Simulation summary

We ran TASK on interstitial oxygen near the interface between amorphous Al2O3 and monolayer MoS2 (0.4 Å into the monolayer MoS2 from interface 1, bonded to 1 S at charge 0, bonded to 2 Al + 1 H at charge -2) (remark: one site in one model; a metastable level in HSE06; the defect moves or rebonds away from this site; its depth differs with its charge; the same calculation in HSE06 missed its lab check) and found that its CTL (-1/-2) referenced to the VBM of single-layer MoS2 is 1.41 eV.